Computed values

According to PBEsol, Na2AgIn3S6 in C2/m has a mean atomic volume of 20.1 Å³ per atom.